First-principles data

Compound; Space group; Case; Method; Remark; Highest-frequency Γ mode without LO–TO splitting [cm⁻¹]
ordered YAs₀.₅P₀.₅; P4/mmm; -; SevenNet-0 (machine-learned potential); without LO-TO splitting; 235
Au₄AgCu₃Hf₄Mg₄; P4̄3m; -; PET-MAD-S 1.6 (machine-learned potential); without LO-TO splitting; 264
VPO₅ (vanadyl phosphate); P4₂/mbc; -1% uniaxial strain along [001]; GGA-PBEsol; without LO-TO splitting; 1188
Pt₃ZrGe₄; Pm; -; MACE-MPA-0 (machine-learned potential); without LO-TO splitting; 218